1. La3Rh3Bi4 in I-43d: r²SCAN+rVV10 mean Bader charge (La) 1.48 e, mean Bader charge (Rh) -0.96 e, mean Bader charge (Bi) -0.39 e
2. CaAsP in C2: r²SCAN shifted to the HSE06 gap refractive index at 589 nm (at 48° from a) 3.61, refractive index at 589 nm (at 24° from c) 3.92, refractive index at 589 nm (along b) 4.12
3. VNiIr$_2$ in P4/mmm: r2SCAN colour CIELAB (L*) 87, colour CIELAB (a*) -1, colour CIELAB (b*) 2, colour CIELAB (C*) 2
4. Ca$_4$BiS$_2$ in Cmcm: r²SCAN+rVV10 magnetic moment 0.00 μB/atom
5. Sr$_5$InAl$_8$ in R$\bar{3}$m: r2SCAN mean Bader charge (Sr) 1.25 e, mean Bader charge (In) -1.02 e, mean Bader charge (Al) -0.65 e
6. Fr$_2$KGdBr$_6$ in Fm$\bar{3}$m: r²SCAN+rVV10 effective density of valence states at 300 K 5.9e+20 per cm³, distance to the next valence band of its spin 0.00 eV, distance to the valence top of the other spin 0.00 eV
7. C30H36B2O4 in P-1: r²SCAN+rVV10 theoretical band gap 3.22 eV
8. Nb$_5$Si in Cmmm: r2SCAN formation energy -0.21 eV/atom
9. NiTi$_2$(PO$_4$)$_3$ in R$\bar{3}$c: r²SCAN+U magnetic moment 0.17 μB/atom
10. Y2AtBr2 in C2/m: r²SCAN+rVV10 electron effective mass 2.40 m_e
11. SrCa$_2$PdPt$_6$B$_2$ in R$\bar{3}$m: r2SCAN reflectance (450 nm) 50 %, reflectance (550 nm) 55 %, reflectance (633 nm) 62 %, reflectance (650 nm) 63 %
12. Y$_2$Ni$_2$In in Cmmm: r2SCAN plasma frequency 4.33 eV, rms Fermi velocity 5.34 ×10⁵ m/s, resistivity times mean free path 14.6 ×10⁻¹⁶ Ω m², lowest plasma frequency 2.67 eV, highest plasma frequency 5.10 eV, resistivity times mean free path along best axis 10.4 ×10⁻¹⁶ Ω m²